tetragonal RbYTe4 (P4/nbm, no. 125); r2SCAN+rVV10; average volume per atom 35 Å^3/atom
monoclinic Sc2TiO5 (P2_1/c, no. 14); DFT-HSE06; average volume per atom 12 Å^3/atom
hexagonal TlGa3Mo3O11 (P6_3mc, no. 186); DFT-r2SCAN; average volume per atom 11 Å^3/atom
tetragonal NdPaO4 (P4/mmm, no. 123); DFT-r2SCAN; average volume per atom 14 Å^3/atom
HgBe2Te3 (I-4m2); r2SCAN+rVV10; average volume per atom 26 Å^3/atom
monoclinic WRe (P2_1/m, no. 11); DFT-r2SCAN; average volume per atom 15 Å^3/atom
trigonal Al38VN39 (P31m, no. 157); r2SCANh; average volume per atom 10 Å^3/atom
monoclinic Zr6Mo12O47Se (Cm, no. 8); r2SCAN+rVV10; average volume per atom 16 Å^3/atom
monoclinic CsZn4(BO3)3 (P2/c, no. 13); DFT-r2SCAN; average volume per atom 13 Å^3/atom
HgSe3 (C2); r2SCAN+rVV10; average volume per atom 26 Å^3/atom
tetragonal VCoSn4 (P4/nbm, no. 125); DFT-r2SCAN; average volume per atom 20 Å^3/atom
monoclinic YBi22MoAs8Te24 (Cm, no. 8); r2SCAN+rVV10; average volume per atom 33 Å^3/atom
orthorhombic TiRh3Al2 (Cmme, no. 67); DFT-r2SCAN; average volume per atom 14 Å^3/atom
orthorhombic manganese monogermanide (MnGe) (Pnma, no. 62); DFT-r2SCAN; average volume per atom 14 Å^3/atom
triclinic W18O53(O2) (P-1, no. 2); DFT-r2SCAN; average volume per atom 14 Å^3/atom
monoclinic TlSr7Ag8SiO4(AsO4)7 (Cm, no. 8); r2SCANh; average volume per atom 14 Å^3/atom